Simulation summary

Crystal	Symmetry	System	Functional	Remark	Result	lab value
CuAu-ordered GaSb₀.₅As₀.₅	P4̄m2	Ga self-interstitial	a hydrogen-like model (on r²SCAN+rVV10's band mass)	a hydrogen-like estimate	E_C − E_D (DD-RSH-CAM) 0.00 eV; deepest defect level from the nearest band edge (DD-RSH-CAM) 0.00 eV	-
PrTaO₄	P2₁/c	-	HSE	-	ρ_calc 7.95 g/cm³; energy above the convex hull of competing phases 13 meV per atom	-
NiF₃	R3̄	-	r²SCAN	-	ρ_calc 4.52 g/cm³; crystal binding energy relative to isolated atoms 3.77 eV per atom	-
(213̄0) MgCoOS surface	P6₃mc	-	r²SCAN+rVV10	-	surface energy γ 0.94 J m⁻²	-
(101) Mg₂Au surface	Pnma	-	r²SCAN	-	E_vac − E_F 3.77 eV	-
LTA-type zeolite SiO₂	-	-	r²SCAN0	-	computed energy band gap 8.59 eV	SiO2 (α-quartz, P3121): band gap 8.9 eV
Na2CdTe2	Ibam	(010) surface	r²SCAN	-	ionisation energy 5.01 eV	-
ScTi2Co3	P4/mmm	(110) surface	RPBE	-	adsorption energy of atomic oxygen at the GGA-RPBE level -2.22 eV; adsorption energy of atomic carbon at the GGA-RPBE level 0.73 eV; difference in energy of adsorption (C minus O) at the GGA-RPBE level 2.953 eV	-
FeSi3	P21/m	-	r²SCAN	-	bulk modulus 155 GPa	-
In₂O₃	Pnma	-	r²SCAN+rVV10	-	magnetic moment 0.00 μ_B/atom	-
HoZr3Ir2	Fd-3m	-	r²SCAN	-	V/N 21.3 Å3/atom	-
ScCo₃	Pm3̄m	-	r²SCAN	-	bulk modulus 144 GPa	-
Ag₂CdGeTeS₃	Cm	-	r²SCAN+rVV10	-	G-modulus 15 GPa; Young's modulus 41 GPa	-
Sc2Pt3Si2	Pbam	-	r²SCAN	-	γ (most stable face and termination) 1.71 J m⁻²	-
Zr₅CuBi₃	P6₃/mcm	-	GGA-PBEsol	-	G-modulus 67 GPa; Young's modulus 169 GPa	-
MgCd2TeSe2	Cmc21	(110) surface	r²SCAN+rVV10	-	surface energy γ 0.43 J m⁻²	-
YIrGa	Pnma	-	r²SCAN	-	bulk modulus 133 GPa	-
CaTaN₂	R3̄m	compare: mixture	RPBE against the same mixture relaxed again	-	E_RPBE(compound) − E_RPBE(competing-phase mixture) 65 meV per atom	-
MgMnTe2	P-4m2	neutral Te vacancy	r²SCAN+rVV10	-	total magnetic moment change ΔM upon vacancy formation 0.00 Bohr magnetons	-
(041) La₂AgN surface	Cmcm	-	r²SCAN	-	surface energy γ 0.88 J m⁻²	-
Zr₂CuGeSi₃	Cmcm	-	r²SCAN	-	G-modulus 95 GPa; Young's modulus 229 GPa	-
(010) Y₃GeSe₂ surface	Immm	-	r²SCAN+rVV10	-	E_vac − E_F 2.92 eV	-
GdScO2	R-3m	interstitial F	r²SCAN	with one O atom pushed out of its site	relaxation volume of one F interstitial 5.1 Å^3	-
CuO₂	P4₂/mnm	-	r²SCAN	-	computed energy band gap 0.00 eV	-